We ran PBEsol on Pb₃SSeTe (P2₁/m, no. 11) and found that its transverse elastic wave velocity in the polycrystal is 1.417 km/s and its Debye temperature (elastic) is 145.0 K.
We ran PBEsol on Ag₄SbSe₄(110) surface (C2/m, no. 12) (11.0 Å film) and found that its surface energy σ is 0.2 J/m².